DFT results

According to rMS-RPBEl, VCr₂Mn (110) in F-43m (10.0 Å thin film) (remark: doubtful: the run may have ended in a false, metastable or unconverged electronic or spin state) has a DOS near EF (about ±0.2 eV) of 0.732 states/eV per atom, an electron spin polarization in an energy window around EF of 20.24 % and a largest atomic spin magnetic moment of 3.692 μ_B.

At the r2SCAN+SOC level, Mg₃La₃Pt₂Pd (10-10) in P-62m (13.2 Å thin film) shows a DOS near EF (about ±0.2 eV) of 0.762 states/eV per atom.

At the r2SCAN+rVV10 level, Ti₂Ru₃Ni₂Al₃ in C2/m shows a DOS near EF (about ±0.2 eV) of 0.531 states/eV per atom.

At the rev-vdW-DF2 level, MgTaRh₂ (110) in P4/mmm (8.6 Å thin film) shows a DOS near EF (about ±0.2 eV) of 0.598 states/eV per atom.

At the optPBE-vdW level, HfSb₂ (101) in I4/mcm (6.8 Å thin film) shows a DOS near EF (about ±0.2 eV) of 0.568 states/eV per atom.

According to SOGGA, SrMg₂Rh (001) in Cmcm (4.0 Å thin film) has a DOS near EF (about ±0.2 eV) of 0.482 states/eV per atom.

At the HSE06 level, the (100) surface of SrMnGe in P4/nmm (9.9 Å film) shows a DOS near EF (about ±0.2 eV) of 0.359 states/eV per atom, an electron spin polarization in an energy window around EF of 37.61 % and a largest atomic spin magnetic moment of 3.913 μ_B.

At the r2SCAN+SOC level, Sc₂Sb (101) in P4/nmm (7.3 Å thin film) shows a DOS near EF (about ±0.2 eV) of 0.947 states/eV per atom.

At the LDA level, the (100) surface of SrNbIr in P4/nmm (4.5 Å film) shows a DOS near EF (about ±0.2 eV) of 1.522 states/eV per atom.

At the vdW-DF-C09 level, SrAgAl₂Si (010) in Imm2 (4.4 Å thin film) shows a DOS near EF (about ±0.2 eV) of 0.234 states/eV per atom.

At the r²SCAN level, B19′ TiPd (010) (11.3 Å thin film) shows a DOS near EF (about ±0.2 eV) of 1.234 states/eV per atom.

At the r2SCAN+SOC level, TaMo₆ in I4/mmm shows a DOS near EF (about ±0.2 eV) of 0.442 states/eV per atom.

At the PBEsol+SOC level, BaGdO₂ in R-3m shows a DOS near EF (about ±0.2 eV) of 0.392 states/eV per atom, a largest atomic spin magnetic moment of 6.685 μ_B and a maximum magnitude of the site-projected orbital moment of 0.062 μ_B.

At the HSE06 level, InSn₂ (001) in I4/mmm (7.4 Å thin film) (remark: doubtful) shows a DOS near EF (about ±0.2 eV) of 0.657 states/eV per atom.

At the rVV10 level, ZrRuRhGa (110) in F-43m (11.0 Å thin film) shows a DOS near EF (about ±0.2 eV) of 0.510 states/eV per atom.

At the PBEsol level, a (001) film of Ni5GeAs2 (about 11 Å thick (on the ordered crystal's own axes), with Sb for the outermost As) shows a DOS near EF (about ±0.2 eV) of 0.621 states/eV per atom.

According to LDA, YMoO₃ (001) in Pnma (10.4 Å thin film) (remark: not the ground state) has a DOS near EF (about ±0.2 eV) of 0.761 states/eV per atom, an electron spin polarization in an energy window around EF of 11.57 % and a largest atomic spin magnetic moment of 1.490 μ_B.

According to r²SCAN, CoGa₂ (010) in Fddd (6.5 Å thin film) has a DOS near EF (about ±0.2 eV) of 0.748 states/eV per atom.

At the HSE06 level, a (101) thin film of Ti₅Sb₃ (ca. 7 Å thick, outermost titanium exchanged for hafnium) shows a DOS near EF (about ±0.2 eV) of 0.466 states/eV per atom.

At the PBEsol level, a (110) thin film of AgZnTe₂ (around 9 Å in thickness) shows a DOS near EF (about ±0.2 eV) of 0.630 states/eV per atom.

At the PBEsol level, ErIr₂Si₂ (100) in I4/mmm (4.0 Å thin film) (remark: doubtful) shows a DOS near EF (about ±0.2 eV) of 1.831 states/eV per atom.

According to HSE06, TiPt₂Al (110) in P4/mmm (4.0 Å thin film) has a DOS near EF (about ±0.2 eV) of 0.471 states/eV per atom.

At the LDA level, Au₃Sb₂ in R-3m shows a DOS near EF (about ±0.2 eV) of 0.434 states/eV per atom.

At the BEEF-vdW level, Pd₃AuZn₄ (110) in P4/mmm (10.2 Å thin film) (remark: doubtful) shows a DOS near EF (about ±0.2 eV) of 0.313 states/eV per atom.